{"compound": "interstitial H atom close to the interface of amorphous Al2O3 with single-layer MoS2", "system": "2.4 Å deep in the amorphous Al2O3 measured from interface #1, number of bonds: 1 to O for charge +1 e, 1 to H for charge -1 e", "method": "HISS", "remark": "one site in one model; shallow levels aren't counted; its depth differs with its charge", "most stable charge state from VBM to CBM of ML MoS2 [e]": 1}